Calculated properties

compound, space group, case, theory, result
Zn4CdMgO6, Cm, "neutral Zn monovacancy (site 3 of 4), 36 atoms per supercell, pure elements as reference", DFT-PBE, formation energy 5.39 eV
B4SbP3, P-43m, -, DFT-PBE, lattice constant a 4.729 Å